Calculated properties

At the PBEsol ΔSCF on r2SCAN+rVV10 geometries level, a surface Hf atom (bonded to 7 O, and to F of the adsorbate; 2.4 Å below the adsorbate-free surface's top heavy atom) beside reacted XeF2 (split into Xe (with no bond to the surface) and 2 × F (on Hf)) on hydroxylated m-HfO2(-111) with 2.3 terminal OH, 2.3 bridging OH and 2.3 H2O per nm² (coverage 0.76 × 10¹⁴ cm⁻²) (remark: its lab check passed, but had no case like this; other products may be lower; less sure for a transition metal in a compound) shows a Hf 4f7/2 CLS relative to the substrate component of 0.49 eV.